Relaxed structures from a DFT study of the Ga vacancy at the As core of the Frank partial of vacancy type in GaAs (F-43m)

They can include metastable forms and reference structures, such as a clean host or a free molecule. Learned potentials proposed many of the starting structures, and made any amorphous part.

The defect in the dipole's cell (As308Ga307, charge -2, net moment 1 μB), relaxed in r2SCAN:
615
Lattice="21.3215 -21.2769 -1.8854 20.0624 21.2769 1.9412 0 0 16.0337" pbc="T T T"
As 23.98 -11.885 0.046
Ga 26.306 -11.058 0.022
As 26.3 -8.595 0.029
As 19.379 -8.497 0.049
Ga 21.704 -7.757 0.044
Ga 28.548 -7.622 0.007
As 33.075 -7.465 0.03
Ga 14.814 -7.392 0.045
Ga 7.861 -6.644 0.04
As 21.707 -5.312 0.041
As 28.522 -5.212 0.023
As 14.843 -4.966 0.039
Ga 24.009 -4.546 0.034
As 7.902 -4.184 0.028
Ga 30.564 -3.875 0.035
As 35.281 -3.733 0.05
Ga 10.265 -3.606 -0.049
Ga 3.343 -2.973 0.028
As 24.084 -2.112 0.03
Ga 29.534 -1.702 0.043
Ga 26.354 -1.24 0.02
As 3.476 -0.493 0.042
As 37.708 -0.352 0.048
As 19.101 -18.341 0.092
Ga 21.49 -17.584 0.095
As 21.594 -15.12 0.07
Ga 23.962 -14.352 0.055
Ga 16.95 -14.097 0.071
As 17.003 -11.631 0.058
Ga 19.352 -10.947 0.057
Ga 12.431 -10.405 0.072
As 12.446 -7.954 0.079
Ga 35.271 -6.26 0.052
Ga 17.186 -4.328 0.054
Ga 37.636 -2.849 0.055
As 17.235 -1.91 0.071
Ga 19.547 -1.175 0.059
Ga 12.663 -0.609 0.077
As 12.566 1.725 0.835
Ga 9.586 7.339 1.75
As 9.607 9.893 1.814
Ga 7.447 3.472 1.922
As 7.41 6.075 1.906
As 14.086 7.648 1.932
Ga 11.683 11.314 1.907
Ga 27.517 -14.338 2.001
As 27.505 -11.828 2.017
Ga 22.826 -11.051 2.05
Ga 29.738 -10.701 1.954
As 22.845 -8.59 2.047
As 29.788 -8.218 2.005
Ga 25.159 -7.772 2.033
As 8.957 -7.578 2.05
Ga 31.892 -6.796 2.032
As 25.153 -5.318 2.037
As 11.318 -4.494 2.047
Ga 27.415 -4.388 2.023
As 31.9 -4.283 2.034
Ga 13.727 -4.131 2.047
As 4.486 -3.86 2.032
Ga 6.872 -3.198 2.041
Ga 34.053 -2.933 2.046
As 27.718 -1.955 2.031
As 13.704 -1.743 2.027
Ga 22.985 -1.255 2.042
As 7.121 -0.712 2.034
As 34.068 -0.3 2.04
Ga 4.792 0.292 2.024
Ga 31.876 0.994 2.033
As 22.999 1.173 2.042
Ga 25.307 1.942 2.035
As 4.982 2.786 2.01
As 32.156 3.477 2.023
Ga 34.54 4.034 2.023
As 25.303 4.351 2.027
Ga 27.648 4.918 2.023
Ga 20.821 5.299 2.033
As 34.655 6.52 2.01
As 27.728 7.351 2.007
As 20.852 7.738 2.002
Ga 30.106 7.859 2.008
Ga 23.164 8.472 2.002
Ga 16.324 8.577 1.976
As 30.127 10.314 1.997
As 23.189 10.915 1.985
As 16.307 11.024 1.953
Ga 25.528 11.595 1.989
Ga 18.61 11.861 1.967
As 25.559 14.039 1.976
As 18.634 14.318 1.955
Ga 20.972 15.096 1.965
As 21.035 17.554 1.957
As 22.682 -18.413 2.1
Ga 17.936 -17.486 2.094
As 25.151 -15.168 2.055
As 18.068 -15.005 2.078
Ga 20.434 -14.278 2.074
As 20.485 -11.812 2.062
As 13.549 -11.338 2.066
Ga 15.903 -10.719 2.066
As 15.925 -8.273 2.06
Ga 18.271 -7.624 2.058
Ga 11.306 -6.97 2.053
As 18.295 -5.189 2.057
Ga 20.609 -4.459 2.051
As 20.682 -2.023 2.05
Ga 16.074 -1.079 2.061
Ga 38.948 0.454 2.051
As 16.26 1.315 2.06
Ga 18.526 2.095 2.055
As 18.532 4.525 2.053
Ga 13.864 5.247 2.18
As 11.429 4.842 2.563
As 12.766 1.498 3.329
As 10.879 6.921 3.763
Ga 12.921 8.301 3.925
As 12.9 10.727 3.93
As 15.149 14.255 3.944
As 17.5 17.599 3.948
As 19.96 20.871 3.949
Ga 26.305 -11.062 4.025
As 26.298 -8.597 4.033
As 12.449 -7.943 4.035
Ga 28.537 -7.608 4
As 33.074 -7.464 4.042
As 28.516 -5.203 4.021
Ga 24.012 -4.549 4.046
Ga 30.563 -3.875 4.03
As 35.281 -3.733 4.048
Ga 3.345 -2.971 4.028
As 17.246 -1.909 4.044
Ga 29.532 -1.702 4.018
Ga 26.354 -1.25 4.05
Ga 19.556 -1.171 4.045
As 3.482 -0.49 4.005
Ga 1.154 0.391 3.997
As 30.541 0.492 4.042
Ga 35.359 0.52 4.036
Ga 21.873 2.014 4.045
Ga 15.067 2.123 3.991
As 8.579 2.578 4.047
As 35.616 3.052 4.033
Ga 3.764 3.629 3.983
As 28.734 4.105 4.047
As 21.915 4.448 4.043
Ga 31.121 4.475 4.04
Ga 24.222 5.184 4.047
As 31.212 6.933 4.018
Ga 33.576 7.481 4.017
As 24.278 7.614 4.006
As 17.44 7.777 3.996
Ga 26.616 8.267 3.99
Ga 19.734 8.58 4.005
As 26.644 10.7 3.987
As 19.747 11.029 3.978
Ga 29.018 11.244 3.998
Ga 15.135 11.779 3.955
Ga 22.072 11.787 3.985
As 22.113 14.241 3.973
Ga 24.464 14.952 3.982
Ga 17.465 15.13 3.957
Ga 19.866 18.395 3.957
As 19.108 -18.34 4.1
Ga 21.501 -17.586 4.104
As 21.598 -15.121 4.079
Ga 23.966 -14.355 4.063
Ga 16.949 -14.101 4.081
As 23.981 -11.887 4.052
As 17.004 -11.634 4.074
Ga 19.353 -10.948 4.068
Ga 12.437 -10.394 4.055
As 19.38 -8.497 4.065
Ga 21.707 -7.758 4.055
Ga 14.816 -7.381 4.071
Ga 7.859 -6.651 4.057
Ga 35.272 -6.26 4.057
As 21.709 -5.313 4.058
As 14.842 -4.952 4.068
Ga 17.188 -4.327 4.061
As 7.897 -4.188 4.061
Ga 37.635 -2.849 4.062
As 24.081 -2.114 4.054
Ga 12.689 -0.807 4.055
As 37.707 -0.351 4.053
Ga 8.227 0.092 4.129
As 26.394 1.136 4.054
As 19.579 1.259 4.075
As 15.159 4.512 4.091
Ga 17.425 5.343 4.058
Ga 10.266 -3.658 4.151
Ga 11.074 3.086 4.204
As 10.338 -1.24 4.768
Ga 28.612 1.811 4.805
Ga 9.563 7.351 5.828
As 9.599 9.887 5.842
As 7.369 6.131 5.906
Ga 11.687 11.315 5.93
As 27.499 -11.814 6.033
Ga 29.714 -10.65 5.953
As 29.775 -8.177 6.002
Ga 25.165 -7.774 6.043
Ga 31.892 -6.773 6.035
As 25.159 -5.32 6.047
Ga 27.423 -4.394 6.035
As 31.892 -4.261 6.042
As 4.465 -3.86 6.039
As 27.743 -1.961 6.043
As 13.86 -1.594 6.046
As 34.129 -0.331 6.048
Ga 4.665 0.325 6.025
Ga 31.937 0.873 6.042
Ga 25.216 1.901 6.048
As 4.961 2.808 5.997
As 32.154 3.412 6.032
Ga 7.397 3.578 6.015
Ga 34.525 4.026 6.034
As 25.337 4.332 6.036
Ga 27.668 5.05 6.029
As 34.653 6.514 6.024
As 27.714 7.448 6.014
As 14.002 7.511 5.961
As 20.864 7.733 6.004
Ga 30.109 7.879 6.015
Ga 16.255 8.509 5.995
Ga 23.174 8.475 6.007
As 30.134 10.33 6.006
As 23.191 10.915 5.991
As 16.282 10.976 5.966
Ga 25.535 11.577 5.997
Ga 18.589 11.838 5.978
As 25.561 14.027 5.989
As 18.624 14.302 5.965
Ga 20.965 15.089 5.973
As 21.035 17.551 5.962
As 22.697 -18.408 6.113
Ga 17.935 -17.486 6.098
As 25.151 -15.158 6.076
As 18.069 -15.006 6.086
Ga 20.434 -14.277 6.081
Ga 27.514 -14.327 6.051
As 20.488 -11.812 6.071
As 13.54 -11.312 6.074
Ga 22.83 -11.05 6.059
Ga 15.899 -10.716 6.079
As 22.85 -8.59 6.057
As 15.919 -8.269 6.08
As 8.973 -7.582 6.06
Ga 18.265 -7.619 6.071
Ga 11.357 -7.093 6.067
As 18.281 -5.182 6.075
As 11.406 -4.67 6.068
Ga 20.598 -4.459 6.063
Ga 13.744 -4.027 6.065
Ga 6.832 -3.177 6.056
Ga 34.07 -2.948 6.052
As 20.64 -2.023 6.069
Ga 22.951 -1.262 6.056
Ga 16.202 -1.035 6.061
As 6.917 -0.657 6.077
Ga 38.958 0.454 6.059
As 22.931 1.166 6.061
As 16.104 1.37 6.081
Ga 18.422 2.11 6.06
As 18.511 4.538 6.081
Ga 13.979 5.054 6.136
Ga 20.81 5.291 6.05
As 12.036 3.497 6.464
As 10.364 -1.202 7.299
Ga 28.613 1.817 7.279
Ga 12.687 -0.527 7.919
As 10.721 6.885 7.878
As 12.882 10.674 7.938
Ga 26.305 -11.055 8.048
As 26.301 -8.593 8.048
Ga 28.545 -7.612 8.026
As 33.069 -7.443 8.045
As 28.522 -5.205 8.039
As 7.91 -4.171 8.047
Ga 30.565 -3.87 8.05
Ga 10.274 -3.615 7.969
Ga 3.355 -2.959 8.046
Ga 26.354 -1.246 8.038
Ga 8.317 0.194 7.967
Ga 1.163 0.396 8.033
As 30.541 0.496 8.041
As 26.397 1.139 8.038
As 35.617 3.05 8.037
Ga 3.786 3.639 8.007
As 28.734 4.114 8.016
Ga 31.123 4.478 8.02
Ga 24.22 5.182 8.025
As 31.213 6.937 8.019
Ga 33.574 7.498 8.023
As 24.276 7.613 8.016
As 17.465 7.795 7.994
Ga 12.847 8.215 7.957
Ga 26.614 8.265 8.034
Ga 19.756 8.589 7.999
As 26.642 10.697 8.012
As 19.755 11.035 7.984
Ga 29.013 11.242 8.01
Ga 15.113 11.765 7.96
Ga 22.079 11.791 7.992
As 22.112 14.243 7.98
As 15.143 14.251 7.951
Ga 24.461 14.952 7.986
Ga 17.462 15.131 7.964
As 17.504 17.602 7.955
Ga 19.875 18.402 7.965
As 19.988 20.879 7.958
As 19.102 -18.341 8.103
Ga 21.491 -17.582 8.106
As 21.593 -15.119 8.087
Ga 23.958 -14.348 8.081
Ga 16.953 -14.097 8.09
As 23.98 -11.883 8.064
As 17.007 -11.631 8.082
Ga 19.356 -10.946 8.076
Ga 12.433 -10.395 8.091
As 19.382 -8.495 8.073
As 12.445 -7.94 8.101
Ga 21.709 -7.758 8.063
Ga 14.805 -7.35 8.079
Ga 7.867 -6.637 8.058
Ga 35.272 -6.253 8.066
As 21.709 -5.312 8.064
As 14.822 -4.908 8.085
Ga 24.012 -4.548 8.052
Ga 17.174 -4.303 8.078
As 35.281 -3.729 8.064
Ga 37.636 -2.848 8.07
As 24.081 -2.113 8.054
As 17.209 -1.882 8.109
Ga 29.533 -1.699 8.057
Ga 19.53 -1.163 8.085
As 3.497 -0.476 8.059
As 37.707 -0.351 8.063
Ga 35.36 0.518 8.06
As 19.537 1.268 8.073
Ga 21.842 2.013 8.069
As 8.572 2.811 8.07
As 21.912 4.448 8.056
Ga 17.415 5.371 8.101
Ga 15.014 2.138 8.153
As 15.152 4.539 8.185
As 12.604 1.884 8.344
Ga 10.63 4.409 8.28
Ga 9.478 7.595 9.82
As 9.531 10.049 9.888
Ga 11.686 11.347 9.926
Ga 29.693 -10.628 10.04
As 29.769 -8.164 10.048
Ga 27.418 -4.388 10.044
As 4.505 -3.841 10.047
As 27.724 -1.956 10.049
Ga 4.815 0.309 10.043
Ga 31.878 0.994 10.049
As 4.973 2.811 10.037
As 32.158 3.477 10.04
Ga 34.542 4.034 10.039
As 25.3 4.35 10.046
Ga 27.646 4.92 10.041
As 7.379 6.179 9.966
As 34.657 6.521 10.027
As 27.729 7.354 10.024
As 14.107 7.652 9.953
As 20.859 7.74 10.013
Ga 30.107 7.862 10.025
Ga 23.17 8.475 10.016
Ga 16.346 8.588 9.993
As 30.129 10.318 10.015
As 23.194 10.919 10
As 16.312 11.031 9.969
Ga 25.533 11.6 10.005
Ga 18.617 11.868 9.984
As 25.566 14.046 9.993
As 18.639 14.324 9.971
Ga 20.979 15.104 9.983
As 21.045 17.563 9.974
As 22.666 -18.413 10.114
Ga 17.938 -17.489 10.109
As 25.134 -15.163 10.089
As 18.069 -15.009 10.095
Ga 20.435 -14.28 10.093
Ga 27.491 -14.322 10.083
As 20.488 -11.814 10.08
As 27.489 -11.81 10.061
As 13.55 -11.332 10.083
Ga 22.828 -11.052 10.072
Ga 15.901 -10.705 10.083
As 22.849 -8.591 10.066
As 15.92 -8.252 10.08
Ga 25.162 -7.772 10.055
As 8.966 -7.566 10.066
Ga 18.269 -7.611 10.075
Ga 11.313 -6.941 10.074
Ga 31.892 -6.778 10.057
As 25.157 -5.319 10.056
As 18.284 -5.173 10.078
As 11.316 -4.457 10.078
Ga 20.602 -4.452 10.069
As 31.896 -4.271 10.054
Ga 13.697 -3.956 10.063
Ga 6.893 -3.165 10.059
Ga 34.054 -2.93 10.063
As 20.665 -2.014 10.074
As 13.603 -1.524 10.068
Ga 22.972 -1.253 10.061
Ga 16.017 -1.026 10.091
As 7.17 -0.658 10.057
As 34.07 -0.299 10.057
Ga 38.948 0.455 10.064
As 22.982 1.175 10.064
As 16.149 1.366 10.149
Ga 25.295 1.941 10.052
Ga 18.443 2.102 10.09
Ga 7.393 3.597 10.086
As 18.517 4.534 10.099
Ga 20.812 5.299 10.063
Ga 13.964 5.257 10.204
As 11.549 4.753 10.67
As 12.579 1.705 11.715
As 10.873 6.943 11.684
Ga 12.932 8.317 11.934
As 12.899 10.743 11.936
Ga 28.527 -7.59 12.049
Ga 3.348 -2.966 12.041
Ga 29.535 -1.701 12.039
As 3.48 -0.486 12.007
Ga 1.151 0.391 12.007
As 35.617 3.052 12.048
Ga 3.737 3.635 12.016
As 31.214 6.936 12.034
Ga 33.578 7.484 12.034
As 24.277 7.616 12.023
As 17.465 7.79 12.009
Ga 26.617 8.272 12.007
Ga 19.755 8.587 12.015
As 26.648 10.706 12.004
As 19.758 11.037 11.994
Ga 29.023 11.253 12.014
Ga 15.139 11.789 11.969
Ga 22.082 11.796 12
As 15.151 14.264 11.959
As 22.124 14.252 11.989
Ga 24.477 14.965 11.998
Ga 17.469 15.136 11.972
As 17.502 17.604 11.963
Ga 19.869 18.4 11.971
As 19.961 20.875 11.959
As 19.104 -18.343 12.118
Ga 21.494 -17.589 12.125
As 21.591 -15.124 12.101
Ga 23.957 -14.357 12.098
Ga 16.949 -14.102 12.095
As 23.974 -11.888 12.079
As 17.005 -11.636 12.083
Ga 26.294 -11.054 12.065
Ga 19.353 -10.948 12.083
Ga 12.44 -10.384 12.071
As 26.293 -8.59 12.062
As 19.381 -8.497 12.076
As 12.446 -7.93 12.052
Ga 21.707 -7.758 12.07
As 33.075 -7.459 12.059
Ga 14.802 -7.33 12.074
Ga 7.859 -6.648 12.072
Ga 35.273 -6.257 12.073
As 21.709 -5.312 12.069
As 28.511 -5.19 12.055
As 14.813 -4.883 12.066
Ga 24.012 -4.548 12.061
Ga 17.17 -4.301 12.079
As 7.895 -4.187 12.076
Ga 30.565 -3.874 12.058
As 35.282 -3.73 12.065
Ga 37.637 -2.847 12.078
As 24.083 -2.114 12.065
As 17.204 -1.881 12.067
Ga 19.524 -1.159 12.063
Ga 26.356 -1.248 12.063
As 37.708 -0.35 12.068
As 30.543 0.494 12.059
Ga 35.36 0.519 12.052
As 26.398 1.137 12.065
As 19.535 1.272 12.1
Ga 21.84 2.015 12.062
Ga 14.914 2.146 12.129
As 8.564 2.64 12.129
As 28.737 4.108 12.063
As 21.91 4.45 12.068
Ga 31.124 4.477 12.057
Ga 24.219 5.185 12.066
Ga 17.389 5.356 12.105
Ga 10.256 -3.635 12.191
Ga 12.637 -0.615 12.229
Ga 8.252 0.128 12.186
As 15.114 4.536 12.193
Ga 10.995 3.354 12.669
Ga 28.615 1.814 12.817
As 10.318 -1.235 12.856
Ga 9.582 7.313 13.796
As 7.384 6.081 13.937
As 14.096 7.63 13.95
As 9.605 9.874 13.859
Ga 11.681 11.32 13.938
Ga 29.735 -10.684 13.984
As 29.783 -8.203 14.027
Ga 4.638 0.312 14.042
As 4.909 2.792 14.018
As 32.155 3.412 14.049
As 25.342 4.334 14.05
Ga 27.672 5.053 14.045
As 34.653 6.514 14.04
As 27.715 7.451 14.031
As 20.861 7.733 14.024
Ga 30.11 7.883 14.032
Ga 23.172 8.474 14.025
Ga 16.327 8.575 14.005
As 30.136 10.336 14.022
As 23.191 10.915 14.008
As 16.311 11.024 13.98
Ga 25.534 11.578 14.013
Ga 18.613 11.865 13.994
As 25.561 14.028 14.005
As 18.636 14.322 13.98
Ga 20.975 15.1 13.988
As 21.039 17.559 13.977
As 22.681 -18.414 14.136
Ga 17.934 -17.488 14.118
As 25.161 -15.17 14.095
As 18.065 -15.008 14.103
Ga 20.429 -14.279 14.101
Ga 27.537 -14.343 14.061
As 20.484 -11.814 14.088
As 27.507 -11.827 14.053
As 13.539 -11.313 14.088
Ga 22.823 -11.049 14.08
Ga 15.898 -10.716 14.082
As 22.846 -8.589 14.074
As 15.917 -8.267 14.067
Ga 25.158 -7.768 14.065
As 8.971 -7.583 14.076
Ga 18.264 -7.62 14.078
Ga 11.354 -7.089 14.087
Ga 31.894 -6.785 14.059
As 25.156 -5.316 14.066
As 18.28 -5.185 14.075
As 11.402 -4.668 14.092
Ga 20.596 -4.459 14.071
Ga 27.418 -4.384 14.063
As 31.896 -4.27 14.064
Ga 13.735 -4.005 14.1
As 4.451 -3.873 14.055
Ga 6.815 -3.196 14.067
Ga 34.071 -2.95 14.071
As 20.639 -2.024 14.07
As 27.743 -1.954 14.063
As 13.823 -1.573 14.147
Ga 22.951 -1.263 14.064
Ga 16.166 -1.021 14.102
As 6.874 -0.695 14.064
As 34.13 -0.332 14.065
Ga 38.957 0.452 14.075
Ga 31.939 0.872 14.059
As 22.935 1.165 14.062
Ga 25.219 1.904 14.055
Ga 18.384 2.111 14.105
Ga 7.347 3.48 14.123
Ga 34.527 4.025 14.05
As 18.493 4.539 14.112
Ga 20.795 5.291 14.072
As 16.06 1.381 14.161
Ga 13.854 5.221 14.173
As 11.637 4.398 14.891
Ga 28.615 1.817 15.292
As 10.314 -1.185 15.377
As 10.911 6.741 15.722
Ga 12.897 8.259 15.927
As 12.893 10.704 15.945
Ga 8.17 0.201 15.972
As 26.397 1.144 16.049
As 8.661 2.627 16.016
Ga 3.767 3.623 16.034
As 28.736 4.114 16.031
Ga 31.124 4.478 16.036
Ga 24.225 5.183 16.038
As 31.213 6.937 16.034
Ga 33.574 7.498 16.038
As 24.274 7.614 16.035
As 17.455 7.778 16.018
Ga 19.744 8.577 16.022
As 26.641 10.697 16.029
As 19.751 11.027 16.002
Ga 29.012 11.243 16.026
Ga 15.126 11.779 15.975
Ga 22.073 11.783 16.01
As 22.106 14.236 15.997
As 15.147 14.26 15.968
Ga 24.453 14.942 16.003
Ga 17.466 15.136 15.981
As 17.504 17.605 15.971
Ga 19.875 18.402 15.981
As 19.986 20.877 15.971
Ga 1.152 0.39 16.052
As 30.54 0.494 16.057
Ga 35.36 0.517 16.078
As 19.574 1.256 16.068
Ga 21.868 2.011 16.074
As 35.616 3.049 16.055
As 21.92 4.446 16.065
Ga 17.346 5.341 16.118
Ga 26.613 8.265 16.052
Ga 14.928 2.119 16.24
As 15.062 4.534 16.186
